Computed values

With r²SCAN with spin–orbit coupling, we obtain for MnPd$_7$Ge$_2$ (I4/mmm) a m$_{orb}$(Mn) for M ∥ c of 0.015 μ_B and an orbital moment of Mn for a-axis magnetisation of 0.014 μ_B.